First-principles data

BiCu3Se4 (111) in I-42m, #121 | r2SCAN meta-GGA | surface energy 0.32 J/m²
Ag2PbSe3 (011) in Cc, #9 | r²SCAN+rVV10 (remark: perhaps lowered by a distortion) | surface energy 0.37 J/m²
LuBiO4 (212) in P4/nbm, #125 | r2SCAN meta-GGA | surface energy 1.13 J/m²
Hf6N (2-1-12) in P-31c, #163 | r2SCAN meta-GGA | surface energy 2.16 J/m²